Simulation summary

compound & system & method & remark & axial ¹⁹³Ir hyperfine coupling b (A∥ = a + 2b) [MHz] \\
\hline
beta-Si$_3$N$_4$ & interstitial Ir (Ir$_\text{i}$), charge +1, spin 1, about S6 symmetry, nucleus: Ir with 6 N at 2.46 Å and 6 Si at 2.81 Å, part of the defect and with the most spin & DD-PBE0 on HSE06 geometries & transition-metal guests' couplings missed their lab check; the orbital term is left out, and may be large; the isotropic part lacks core polarization & -7.53 \\